According to vdW-DF, a free-standing 2D crystal of rhombohedral ordered In0.875Ga0.125Se (R3m, No. 160) (layer count 2) has a theoretical band gap of 0.76 eV.

According to HSE06 hybrid DFT, trigonal TiNb3C2P2 (P3m1, No. 156) has a theoretical band gap of 0.00 eV.

At the r2SCAN+rVV10 level, the (100) surface of La2Ni2Sn (P4/mbm) (3.7 Å film) shows a theoretical band gap of 0.00 eV.

At the HSE06 hybrid DFT level, the (10-10) surface plane of trigonal NiPtBi2 (P-3m1, No. 164) (slab thickness = 11.1 Å) shows a theoretical band gap of 0.00 eV.

According to DFT (PBEsol), tetragonal VMoPd (P4/nmm, No. 129) has a theoretical band gap of 0.00 eV.

According to HSE06 hybrid DFT, the (10-10) surface plane of hexagonal Hf6AgSb2 (P-62m, No. 189) (slab thickness = 13.3 Å) has a theoretical band gap of 0.00 eV.

According to HSEsol, a (101) surface slab of TiAg (thickness of about 14 Å, with substitution of the outermost Ag by Cd) has a theoretical band gap of 0.00 eV.

At the HSE06 hybrid DFT level, the (100) surface plane of tetragonal Cs2SnCl4Br2 (I4/mmm, No. 139) (slab thickness = 15.0 Å) shows a theoretical band gap of 3.56 eV.

According to WC, a (10-11) surface slab of Ta7Cr6 (thickness of about 8 Å, with substitution of the outermost Cr by Co) has a theoretical band gap of 0.00 eV.

According to r2SCAN+SOC, cubic ZrPtIn (F-43m, No. 216) has a theoretical band gap of 0.00 eV.

According to HISS, the (010) surface plane of orthorhombic MgCdZnTe3 (Imm2, No. 44) (slab thickness = 4.5 Å) has a theoretical band gap of 3.29 eV.

At the HSE12s level, the (001) surface of Na2TiO3 (C2/c) (5.0 Å film) shows a theoretical band gap of 4.97 eV.

According to HISS, the (001) surface plane of orthorhombic Ni5GeAs2 (Immm, No. 71) (slab thickness = 5.6 Å) has a theoretical band gap of 0.00 eV.

At the HISS level, the (100) surface plane of orthorhombic In3Ga2As3Sb2 (Imm2, No. 44) (slab thickness = 8.6 Å) shows a theoretical band gap of 1.44 eV.

According to HSE06 hybrid DFT, AlB2 (P6/mmm) has a theoretical band gap of 0.00 eV.

At the rev-vdW-DF2 level, a free-standing 2D crystal of monoclinic ordered GaSe0.75S0.25 (Cm, No. 8) (1 monolayer) shows a theoretical band gap of 1.99 eV.